Simulation summary

At the LAK on r²SCAN geometries level, an O atom (bonded to 2 In and 1 Ga; 3.01 Å from the defect) at an O vacancy (charge 0; the missing O was bonded to 1 In and 2 Ga; nearest metals Ga at 1.6 Å, Ga at 1.7 Å, In at 2.0 Å, Ga at 3.0 Å and Ga at 3.3 Å) in amorphous mixed oxide of indium, gallium and zinc in the atomic proportions 1:4:1 (remark: such values missed their lab check; a learned potential made the glass) shows a ¹⁷O C_Q of 3.97 MHz.
At the HSE06 on r²SCAN geometries level, an O atom (bonded to 2 In and 2 Zn; 2.92 Å from the defect) at interstitial H (charge -1; as H on metal; nearest metals Zn at 1.8 Å, In at 1.9 Å, Ga at 2.6 Å, Zn at 2.7 Å and Ga at 3.4 Å) in InGaZnO4 (amorphous, low density, 5.53 g/cm³) (remark: such values missed their lab check; a learned potential made the glass; usually not the lowest form at this charge) shows a ¹⁷O C_Q of -3.20 MHz.
At the r²SCAN level, an O atom (bonded to 1 Ga and 2 Zn; 3.09 Å from the defect) at an O vacancy (charge 0; the missing O was bonded to 1 Ga and 2 Zn; nearest metals Zn at 1.4 Å, Ga at 1.5 Å, Zn at 2.2 Å, Ga at 3.2 Å and Ga at 3.5 Å) in amorphous Ga-Zn oxide (Ga:Zn = 1:2) (remark: such values missed their lab check; a learned potential made the glass) shows a ¹⁷O C_Q of -3.01 MHz and an asymmetry parameter η of the electric field gradient tensor of 0.85.
At the r²SCAN level, an O atom (bonded to 1 Ga and 2 Zn; 2.45 Å from the defect) at interstitial H (charge +1; as a hydroxyl; nearest metals Zn at 2.6 Å, In at 2.8 Å, Zn at 2.8 Å, In at 2.9 Å and Ga at 3.0 Å) in amorphous mixed oxide of indium, gallium and zinc in the atomic proportions 5:1:3 (remark: such values missed their lab check; a learned potential made the glass; includes a lasting rearrangement of the glass) shows a ¹⁷O C_Q of 4.55 MHz and an asymmetry parameter η of the electric field gradient tensor of 0.37.
At the LAK on r²SCAN geometries level, an O atom (bonded to 2 In and 1 Zn; 2.84 Å from the defect) at interstitial H (charge -1; as H on metal; nearest metals Zn at 1.7 Å, In at 1.8 Å, In at 3.1 Å, Zn at 3.1 Å and In at 3.3 Å) in amorphous In-Zn oxide (In:Zn = 1:1) (remark: such values missed their lab check; a learned potential made the glass; usually not the lowest form at this charge; includes a lasting rearrangement of the glass) shows a ¹⁷O C_Q of 5.13 MHz.
At the LAK on r²SCAN geometries level, an O atom (bonded to 1 Ga and 3 Zn; 2.60 Å from the defect) at interstitial H (charge -1; as a hydroxyl; nearest metals Zn at 2.5 Å, In at 2.6 Å, In at 2.6 Å, Ga at 2.7 Å and Zn at 2.9 Å) in amorphous mixed oxide of indium, gallium and zinc in the atomic proportions 5:1:6 (remark: such values missed their lab check; a learned potential made the glass; it may ionize in a larger cell; metals trap two of the electrons, and in HSE06 such forms are almost never as stable as charge +1) shows a ¹⁷O C_Q of -2.59 MHz.
According to LAK on r²SCAN geometries, an O atom (bonded to 2 In and 1 Ga; 2.43 Å from the defect) at an O vacancy (charge +2; the missing O was bonded to 3 In and 1 Ga; nearest metals In at 2.2 Å, In at 2.4 Å, Ga at 2.6 Å, In at 2.8 Å and In at 3.8 Å) in amorphous In-Ga-Zn oxide (In:Ga:Zn = 4:1:1) (remark: such values missed their lab check; a learned potential made the glass) has a ¹⁷O C_Q of 5.53 MHz.
According to LAK on r²SCAN geometries, an O atom (neighbours Ga at 1.85 Å (which has 4 O), Ga at 1.86 Å (3 O), Ga at 1.95 Å (5 O); 2.91 Å from the defect) at an O vacancy holding one H (charge +1; as H on metal; the missing O was bonded to 3 Ga; nearest metals Ga at 1.7 Å, Ga at 2.5 Å, Ga at 2.6 Å, Ga at 3.6 Å and Ga at 3.6 Å) in amorphous Ga2O3 (remark: such values missed their lab check; a learned potential made the glass; includes a lasting rearrangement of the glass) has a ¹⁷O C_Q of 5.93 MHz and an asymmetry parameter η of the electric field gradient tensor of 0.13.